TiHg3S2F6 (P-3m1) by r2SCAN+U+rVV10 => minimum interband spacing to the next-higher band over near-edge electron states 1.57 eV, m*e along the lightest axis 0.62 mₑ, electron effective mass in the heaviest direction 0.88 mₑ, splitting between the spin-up and spin-down conduction band minima 0.00 eV, energy separation to the next conduction band at the CBM 1.69 eV, smallest energy separation to the next band among states near the valence band maximum 0.01 eV